DFT results

- ZrSnS4, sheet, -0.5% biaxial strain in its plane: PET-OMat-S (machine-learned potential) energy relative to the unstrained cell 0.497 meV/atom, mean in-plane stress, positive in tension -0.404 N/m
- MgCl₂ (No. 136), biaxially strained by +2% in the (001) plane, cell otherwise fixed: DFT-PBE static dielectric constant 11.6
- Ga2TeSe (P-6m2), at 3 GPa: PBE+D3(BJ) lowest optical phonon at the zone centre (negative if imaginary) 31.63 cm⁻¹
- RhPt (No. 123): PW91 density of states within about 0.2 eV of the Fermi level 1.721 states/eV per atom
- InAl₂P₃ (No. 156), in the InAl₂As₃ lattice: GW (G0W0 from PBE) calculated band gap 1.92 eV
- In₄BrClI₂ (No. 8): DFT-PBEsol lattice constant a 15.29 Å, lattice constant b 4.541 Å, lattice constant c 9.148 Å, density 5.363 g/cm³, mean distance to the nearest neighbour 3.062 Å, β of the conventional cell 126.1 °
- SiSn (No. 156): DFT-PBEsol volume 26.7 Å³ per atom
- Al₃As₂Sb (No. 8), ε_biax = +1% in the (001) plane: DFT (r2SCAN) energy relative to the unstrained cell 1.908 meV/atom, mean in-plane stress, positive in tension 1.217 GPa